Calculated properties

rev-vdW-DF2 predicts that CH₃OH on N/Ti-terminated TiN(100) has a d_min(O–Ti), adsorbate O to surface Ti of 2.27 angstrom, a C-H bond length of the adsorbed species of 1.10 angstrom, a C-O bond length of the adsorbed species of 1.44 angstrom and an O-H bond length of the adsorbed species of 0.98 angstrom.